intermetallic Mg5Pd2 (#194) by DFT (r2SCAN) → energy width ΔE of the hyperbolic window 0.00 eV
intermetallic NbW7 (#123) by DFT (r2SCAN) → energy width ΔE of the hyperbolic window 0.00 eV
intermetallic HoRe2 (#194) by DFT (r2SCAN) → energy width ΔE of the hyperbolic window 0.00 eV